Computed values

| Crystal | Space group | Method | ε1 at 633 nm | Imaginary dielectric function ε2(633 nm) |
|---|---|---|---|---|
| Y₂CoAl₃ | R3̄m | r²SCAN | -2.8 | 19 |
| La₃IrS₂ | I4/mmm | r2SCAN+rVV10 | 4.5 | 6.6 |